cubic perovskite SrNbO3 (space group Pm-3m); PBE; average DOS within approximately ±0.2 eV of the Fermi level 0.247 states/eV per atom
AuIn2Sb2 (space group P-3m1), at 0.5 GPa; PBE (remark: doubtful); average DOS within approximately ±0.2 eV of the Fermi level 0.495 states/eV per atom
β-lithium aluminide (space group Fd-3m), +2% biaxial strain in the (111) plane, other dimensions held; PBEsol; calculated VBM–CBM gap 0.0 eV [measured: unstrained LiAl (NaTl type, Fd-3m): band gap 0 eV (metallic, no gap)]
Cd2SSe (space group P3m1), +1% uniaxial strain along [0001]; PBEsol; lowest zone-center optical phonon frequency (negative if imaginary) 37.64 cm-1
WTiO4 (space group Cmmm), +1.6% uniaxial strain along [010]; PBEsol; average DOS within approximately ±0.2 eV of the Fermi level 0.584 states/eV per atom; ΔE vs. the undeformed cell 3.411 meV per atom; tension-positive uniaxial stress 6.529 GPa
Cs2TlBiBr6 (space group Fm-3m), +1.5% biaxial strain in the (001) plane, other dimensions held; PBE; ΔE vs. the undeformed cell 1.939 meV per atom; mean biaxial stress (tension positive) 0.481 GPa
Ca2PF (space group P-3m1); GLLB-SC; CBM effective mass 0.43 mₑ
LaY3O6 (space group R3), +2.4% biaxial strain in the (0001) plane; PET-OMat-S (machine-learned potential); average volume per atom 16 Å³ per atom
SnGeSeTe (space group R3m), +3% uniaxial strain along [0001]; MACE-MPA-0 (machine-learned potential); ΔE vs. the undeformed cell 1.230 meV per atom; tension-positive uniaxial stress 0.472 GPa
zinc-blende ZnS (space group F-43m); PBEsol; polycrystalline Poisson's ratio ν (Hill average) 0.309; polycrystalline longitudinal elastic wave velocity v_l 5.460 km s⁻¹; transverse sound velocity v_t of the polycrystalline aggregate 2.870 km s⁻¹; elastic-constant Debye temperature T_D 356.7 K [measured: Poisson's ratio 0.32 (polycrystal, 293 K, multispectral grade), longitudinal speed of sound 5.38 km/s (sphalerite, isotropic polycrystal average), transverse speed of sound 2.56 km/s (sphalerite, mean value for mineral), Debye temperature 315 K (zincblende)]
post-perovskite NaCoF3; PBEsol; formation enthalpy -2.1 eV atom⁻¹
MgZnO2 (space group P-6m2), -1.5% biaxial strain in the (10-10) plane; r2SCAN; ΔE vs. the undeformed cell 2.846 meV per atom; mean biaxial stress (tension positive) -2.705 GPa
Mg3Zn3S5Se (space group P3m1), -0.75% uniaxial strain along [11-20]; PBE; CBM effective mass 0.20 mₑ
Ca2GaSbO6 (space group P4/mmm); MACE-MPA-0 (machine-learned potential); average volume per atom 12 Å³ per atom
dialuminum trisulfide (space group R-3c); PBEsol; average volume per atom 17 Å³ per atom
NaGaSe2 (space group I4/mcm); PBEsol; calculated VBM–CBM gap 1.5 eV